Computed values

When the reaction O-H* + Ru(EtCp)2 → O-Ru(EtCp)* + EtCpH (Ru(EtCp)2 = bis(ethylcyclopentadienyl)ruthenium) at a full inhibitor layer of trimethoxy(propyl)silane (bound by Si(nPr)(OMe)3 + H* → SiC5H13O2* + CH4O; 1.8 per nm²) on O-terminated TiN(111) with 1 ML O on the sites of the next N layer and H on 1/3 of the O atoms (supercell area 1.62 nm², p_gas = 10 Pa) is calculated with transition-state theory on rev-vdW-DF2//r2SCAN+rVV10 (remark: not checked against measurements; an unconfirmed saddle; with estimated vibrations), the activation energy of the reaction from the adsorbed state, from the local Arrhenius slope at 250 °C is 2.79 eV, the decadic logarithm of the rate coefficient in s⁻¹ for reaction out of the adsorbed state at 250 °C is -13.3 and the log10 of the reactive uptake coefficient at 250 °C is -26.0. When the reaction O-H* + HfCp2Me2 → O-Hf(C5H5)2Me* + CH4 (HfCp2Me2 = bis(cyclopentadienyl)dimethylhafnium) at a full inhibitor layer of trimethoxy(propyl)silane (bound by Si(nPr)(OMe)3 + H* → SiC5H13O2* + CH4O; 2.5 per nm²), less one molecule per cell, on a-HfO2 (6.7 OH/nm²) (A = 1.19 nm² per cell) is calculated with r2SCAN+rVV10 (remark: not checked against measurements; one patch of a glass that a learned potential made), the saddle-point energy relative to the isolated reactants is 0.39 eV, the reaction barrier from the adsorbed state is 1.44 eV, the ETS(inhibited) − ETS(uninhibited), each at its best site is 0.83 eV, the reaction energy to the adsorbed products, relative to the separated reactants is -1.62 eV and the E(separated products) − E(separated reactants) is -1.69 eV. We ran optB88-vdW//rev-vdW-DF2 on the reaction CH2CHOH* → CH2COH* + H* on Rh(111) (remark: the same calculation in rev-vdW-DF2 missed its lab check) and found that its activation barrier relative to the adsorbed reactant is 0.51 eV and its transition-state energy relative to the gas-phase reactant is -0.79 eV. We ran r2SCAN with semicore states on a Zn atom (bonded to 4 O at 1.91 to 2.07 Å) in glassy InGaZnO4 (defect-free quenched configuration #1) (remark: such values missed their lab check; a learned potential made the glass) and found that its QCC C_Q for Zn-67 is 15.5 MHz. When an isolated slab with 2 metal-atom layers built from bulk P21/c ZrO2 in the (001) orientation (H2O uptake: 2 per 27 Å² per face) is calculated with PBEsol on r2SCAN+rVV10 geometries (remark: the same calculation in r2SCAN+rVV10 missed its lab check), the specific surface energy (mean of both faces, relative to the crystal and free H2O at 0 K) is -0.14 J/m2 and the [E(slab + n H2O) − E(bare slab) − n E(H2O)]/n is -1.560 eV. When the gas-phase dissociative ionization e⁻ + Si(NMe2)(OMe) → Si(OMe) + NMe2⁺ + 2 e⁻ is calculated with r2SCAN-D4//ωB97X-D3(BJ) (remark: not checked against measurements; a ground state's spin is unsure; the ion is taken intact, though it has a lower isomer), the 0 K thermochemical limit for the reaction is 12.34 eV. We ran detailed balance with unit sticking on optB88-vdW//rev-vdW-DF2 on NHNH adsorbed on Ir(111) (remark: the same calculation in rev-vdW-DF2 missed its lab check on binding energies) and found that its desorption rate constant at 200 °C, log10(k/s⁻¹) is -3.8, its desorption rate constant at 300 °C, log10(k/s⁻¹) is -0.2 and its desorption rate constant at 400 °C, log10(k/s⁻¹) is 2.3. When WCl6/Mo(110), clean surface (molecular adsorbate, areal density 0.89 nm⁻²) is calculated with rev-vdW-DF2 (remark: the same calculation in r2SCAN+rVV10 missed its lab check; at best metastable, as a reacted form is lower in r2SCAN+rVV10), the adsorption energy (negative if bound) is -3.54 eV. We ran rev-vdW-DF2 on the reaction TiCpCl3* + AlCl2* → TiCpCl2* + AlCl3* on Al-terminated γ-TiAl(110) (remark: this method missed its lab check; the program warned about an electronic state; the saddle is only one stage's, and another may be higher; a lower minimum lies just before the saddle; DFT didn't follow the whole path) and found that its activation energy relative to the separately adsorbed reactants is 0.13 eV. When a C atom (in C9H22N3, which has no bond to the surface; bonded to 3 H and C; one of 4 alike) of reacted N,N'-diisopropyl-N'',N''-dimethylguanidine (turned into C9H22N3 (with H from the slab, with no bond to the surface)) on (101)-oriented α-cristobalite SiO2 with a single-silanol surface concentration of 4.9 × 10¹⁴ cm⁻² (surface coverage 0.61 nm⁻²) is calculated with r2SCAN ΔSCF on r2SCAN+rVV10 geometries (remark: not checked against measurements; other products may be lower), the core-level C 1s binding-energy shift (relative to C bonded to 3 H and C in gaseous Hguan, 1.52 Å from its heavy neighbour) is 0.96 eV, the initial-state part of the C 1s shift (relative to C bonded to 3 H and C in gaseous Hguan, 1.52 Å from its heavy neighbour) is 1.50 eV and the final-state (screening) part of the C 1s shift (relative to C bonded to 3 H and C in gaseous Hguan, 1.52 Å from its heavy neighbour) is -0.54 eV. We ran ωB97M(2)//PBE0-D3(BJ) on the gas-phase reaction BMe2(O2CH) → BHMe2 + CO2 (remark: not checked against measurements) and found that its single-step barrier height in enthalpy at 298 K is 143.7 kJ/mol. We ran r2SCAN+rVV10 on MgCp2 adsorbed on bare NiAl(110) (molecular adsorbate, areal density 1.08 nm⁻²) (remark: partly dissociated, with a bond stretched by over 18%) and found that its sum of the net atomic Bader charges over the adsorbate is 0.24 e and its ΔΦ is -0.57 eV.